DFT results

With DFT-HSE06, we obtain for the Pd_Al defect in normal spinel Al₂MgO₄ a Pd–O nearest-neighbour bond length for charge +1 of 1.97 Å, an off-center distance of the Pd dopant, charge state +1 of 0.01 Å, a Pd–O nearest-neighbour bond length for charge 0 of 2.01 Å, an off-center distance of the Pd dopant, charge state 0 of 0.00 Å, a Pd–O nearest-neighbour bond length for charge -1 of 2.16 Å and an off-center distance of the Pd dopant, charge state -1 of 0.00 Å.